Calculated properties

Ru4CoAu4 in #139, biaxial ε∥ = -3.6%, (100) plane / DFT-PBEsol / magnetization M 0.32 Bohr magnetons per atom
Fe2AgGa3 in #123 / DFT-PBEsol / bulk modulus 146 GPa
GdAgOSe in #129 / SevenNet-l3i5 (machine-learned potential) / bulk modulus 70 GPa
Ba2ZrO2Se2 in #139 / mBEEF (remark: doubtful) / effective mass of electrons 0.61 m_e
In7GaP2As6 in #25, +2% equibiaxial strain in (001), other strain components zero / B3LYP / calculated lowest direct bandgap 0.525 eV
LaNi2In in #166 / SevenNet-l3i5 (machine-learned potential) / bulk modulus 82 GPa
Ga5AlN2Sb4 in C2 / DFT-r2SCAN / formation enthalpy -0.18 eV per atom
CsRb3P2Br10 in #25, using the CsRb3P2Cl10 cell parameters / DFT (LDA) / calculated lowest direct bandgap 2.201 eV
C10H12As2O4 in #2 / HSE06+BSE / binding energy of the lowest zero-momentum exciton 2.482 eV / optical gap (lowest bright exciton) 3.956 eV
Cs2RbSbF6 in #225 / PBE0 / calculated VBM–CBM gap 5.88 eV
YBiCu2Te4 in #10 / DFT-HSE06 / calculated VBM–CBM gap 1.82 eV
MgMoN2 in #194 / DFT-PBEsol / lowest optical phonon frequency at Γ (imaginary shown as negative) 122.4 cm-1 / mean high-frequency relative permittivity 11.44 / orientationally averaged refractive index in the long-wavelength limit 3.382
LiZnBN2 in #119 / AM05+U / cell volume per atom 11.5 A^3/atom
BiGa2AlN4 in #82 / DFT-r2SCAN / cell volume per atom 13.1 A^3/atom
MnOsCo6Ga4 in #139 / DFT-r2SCAN (remark: doubtful) / magnetization M 0.04 Bohr magnetons per atom
WCo4Cu in #216 / TM (remark: doubtful: it includes the strain energy of another functional's geometry) / formation enthalpy 0.15 eV per atom
CoNi2Ga in #123, biaxial ε∥ = -1%, (001) plane / DFT-r2SCAN (remark: without LO-TO splitting) / highest phonon wavenumber at q = 0 (without LO–TO splitting) 287 cm-1
BaPb2Te3 in #164, +1% equibiaxial strain in (0001), other strain components zero / GLLB-SC / reciprocal of the direction-averaged inverse hole effective mass 0.393 m_e
Hf3Si3N8 in #5, biaxial ε∥ = +1%, (001) plane / DFT-r2SCAN / a-axis lattice constant 9.360 angstrom / unit-cell edge length b 7.410 angstrom / c-axis length 6.607 angstrom / density ρ 7.395 g/cm³ / ⟨dNN⟩ 1.799 angstrom / distance from silicon to the closest atom in its first coordination shell 1.696 angstrom
Fe2InSi in #123, (110)-layered antiferromagnetic order / TM / cell volume per atom 12.5 A^3/atom
SnMgSSe, sheet, +1.5% biaxial strain in its plane / DFT-PBEsol / reciprocal of the direction-averaged inverse hole effective mass 1.288 m_e / E_strained − E_unstrained 4.104 meV atom⁻¹ / average in-plane stress (tensile positive) 1.353 N/m
Co6NiTa2V2 in #156, biaxial ε∥ = -4.5%, (0001) plane / DFT-r2SCAN / a-axis lattice constant 3.798 angstrom / c-axis length 10.24 angstrom / density ρ 11.38 g/cm³ / ⟨dNN⟩ 2.333 angstrom / distance from cobalt to the closest atom in its first coordination shell 2.193 angstrom / first-shell Co bond distance (max.) 2.990 angstrom
K4AuI2Cl in #2 / DFT-PBEsol / calculated lowest direct bandgap 3.004 eV
Nb5Se2 in #139 / rVV10 / formation enthalpy -0.41 eV per atom